First-principles data

4H-SiC, C vacancy, at the k site of C, total magnetic moment 0 μ_B for q = 0 and 1 μ_B for q = -1 by HSE06 hybrid DFT (remark: one charge is never the lowest (negative U)) => E(0/-) - E_VBM 2.76 eV, E_CBM - E(0/-) 0.38 eV
reaction NiCp2* → Ni(cyclo[CCHCHCHCH])(Cp)* + H* on Ni/Si-terminated NiSi(111) precovered with 1.3 (Cp) per nm², surface cell area 1.54 nm² by optB88-vdW//rev-vdW-DF2 (remark: the same calculation in rev-vdW-DF2 missed its lab check on clean surfaces' barriers) => ETS − EIS, with the adsorbed reactant as initial state 0.73 eV, transition-state energy relative to that on the clean surface, both referenced to the gas phase 0.08 eV
thermal ALD of PtSi on Si-terminated PtSi(011) (axes b < a < c) from Pt(CH3)2(cod), then SiH4, doses: 10 Pa for 2 s then 100 Pa for 10 s, with 5 s purges, cod: 1,5-cyclooctadiene by a mean-field microkinetic model on optB88-vdW//rev-vdW-DF2 (worse than guessing on published processes) (remark: this model missed its lab check; growth from the precursor alone may be false; the model has no sink for the precursor's carbon, so any that stays limits growth; saturation is unsure, as dense layers rebuild the surface; no growth of PtSi, with solid C favoured; that may be false, as this functional puts deposition too far uphill) => net growth per cycle (GPC) of Pt at 200 °C 0.00 atoms/nm², net growth per cycle (GPC) of Si at 200 °C 0.00 atoms/nm², net growth per cycle (GPC) of Pt at 300 °C 0.00 atoms/nm², net growth per cycle (GPC) of Si at 300 °C 0.00 atoms/nm², net growth per cycle (GPC) of Pt at 400 °C 0.00 atoms/nm², net growth per cycle (GPC) of Si at 400 °C 0.00 atoms/nm²
reaction Mo((CH3)3CN)2(N(CH3)2)* → Mo((CH3)3CN)2* + N(CH3)2* on Si-terminated hexagonal MoSi2(10-11) by r2SCAN+rVV10//rev-vdW-DF2 (remark: the same calculation in rev-vdW-DF2 missed its lab check) => ETS − EIS, with the adsorbed reactant as initial state 0.49 eV
freestanding Hf0.5Zr0.5O2 membrane with (111) faces and 8 cation layers, derived from the monoclinic P21/c polymorph, ordered in alternate Hf and Zr planes, lattice relaxed in the film plane, areas from the initial cut, zero adsorbate coverage by r2SCAN+rVV10 (remark: not checked against measurements) => interlayer spacing between cation layers 7 and 8 (numbered from the surface with the higher vacuum level) 2.838 angstrom
the reaction Ru(PhEt)* + O* → Ru* + cyclo[C(CH2CH3)(O)CHCHCHCHCH]* on Ru(0001), PhEt: ethylbenzene by harmonic transition-state theory on rev-vdW-DF2 (remark: this method missed its lab check on barriers; only an estimate, as no saddle converged) => log10 of the forward rate constant in site⁻¹ s⁻¹ at 200 °C and unit coverages -9.7, log10 of the forward rate constant in site⁻¹ s⁻¹ at 300 °C and unit coverages -6.1, log10 of the forward rate constant in site⁻¹ s⁻¹ at 400 °C and unit coverages -3.5, 300 °C reverse rate constant per site at unit coverages, log10(k/s⁻¹) 3.6
first transition state in the aqueous cleavage of the Sn-O bond of Sn(OH)3-OSn(OH)3 (a cluster model of SnO2) by oxalic acid, 3 further explicit waters, etchant at 1 mol/L, a path on which the metal first binds the new group; at this point: Sn-O forms and H transfer by B3LYP-D4/C-PCM => Sn–O(leaving group) distance 1.973 angstrom, imaginary frequency magnitude 52 1/cm, incipient Sn–O bond length 3.008 angstrom, bond angle between the attacking and departing groups 71 degrees
wurtzite GaN with In on 16.7% of the cation sites, (0001) film at +3% biaxial strain, one quasi-random Ga40In8N48 cell, single domain by r2SCAN+rVV10 => clamped-ion contribution to the piezoelectric constant e33 -0.74 C/m2, e33 (internal-strain contribution) 2.03 C/m2, clamped-ion component C33 of the elastic tensor 389 GPa
amorphous InGaZnO4 (cooled at 3 K/ps), Zn atom (bonded to 4 O; to 5 O without the defect; 2.12 Å from the defect) at an O vacancy (charge +2; the missing O was bonded to 2 In, 1 Ga and 1 Zn; nearest metals In at 2.0 Å, Zn at 2.1 Å, Ga at 2.3 Å, In at 2.8 Å and In at 2.8 Å) by r2SCAN meta-GGA (remark: not checked against measurements; a learned potential made the glass; includes a lasting rearrangement of the glass; without the cell's charged background, about 0.2 eV higher per unit of positive charge; with the core hole its sign may differ) => initial-state Zn 1s core-level binding energy shift relative to the Zn average in the defect-free film -0.20 eV, Zn 1s binding energy shift without final-state effects, relative to the same atom in the absence of the defect -0.06 eV
alpha-Al2O3, N replacing O paired with N replacing O, charge -1, spin 1/2, about C1 symmetry, nucleus: Al with 5 O at 1.87 to 2.01 Å and 1 N at 1.98 Å, 1.98 Å from the atom with the most spin by PBEsol on HSE06 geometries => N↑ − N↓ in the atom's Voronoi cell 0.009 electrons
monoclinic HfO2, Fe replacing Hf, lowest formation energy configuration for each q by HSE06 hybrid DFT (remark: the spin is unsure; not checked against measurements) => relaxation volume in charge state 0 -2.9 Å3
c-In2O3, Sn replacing In, net charge +1, on the indium lattice site with 6 In–O bonds of 2.18 Å by r2SCAN meta-GGA => ⟨q_Bader⟩ over 6 O atoms at 2.1 Å from the defect centre -1.29 e, ⟨q_Bader⟩ over 6 In atoms at 3.4 Å from the defect centre 1.93 e, ⟨q_Bader⟩ over 3 In atoms at 3.8 Å from the defect centre 1.93 e
interfacial Ti in the Cu(111)/SiO2(0001) coincidence interface (crystalline SiO2, α-quartz structure, O-terminated), 1 solute per 0.66 nm², 4:1 surface unit cell match, twist angle 0°, SiO2 strain 2.8% and 2.8% by r2SCAN meta-GGA (remark: not checked against measurements; an idealized interface, with no sites tried inside the SiO2; the conductor would break within itself first; the bare oxygen-rich face may have a lower form) => surface segregation energy, substitutional solute in bulk Cu to the Cu fracture surface, negative if bound -0.63 eV
amorphous In-Ga-Zn oxide (In:Ga:Zn = 2:2:1), Ga atom (bonded to 4 O at 1.84 to 1.87 Å) (the lower in coupling of 2 such), defect-free, quenched sample 5 by LAK on r2SCAN geometries (remark: such values missed their lab check; a learned potential made the glass) => ⁷¹Ga quadrupolar coupling constant C_Q -10.1 MHz
2H-AlN, antisite N on the Al sublattice, charge +3, spin 1/2, about Cs symmetry, nucleus: N with 3 Al at 1.88 to 1.91 Å, with the most spin by r2SCAN on HSE06 geometries (remark: in a test radical the isotropic part was over 25% off the all-electron value) => isotropic hyperfine parameter A_iso of ¹⁴N 47.1 MHz, dipolar hyperfine coupling T of ¹⁴N (A∥ = A_iso + 2T) 37.4 MHz
the gas-phase dissociation GeMe2Cl → GeMe2 + Cl by B2GP-PLYP-D3(BJ)//ωB97X-D3(BJ) (remark: not checked against measurements; a structure keeps a stray imaginary mode) => bond strength (BDE, 0 K) 3.15 eV